crystal, space group, functional, net moment [μB per atom]
tetragonal Ba₄Sc₂Zr₂O₁₁, P4/mmm, r²SCAN, 0.00
orthorhombic Ti₂BeN, Cmcm, GGA-PBEsol, 0.00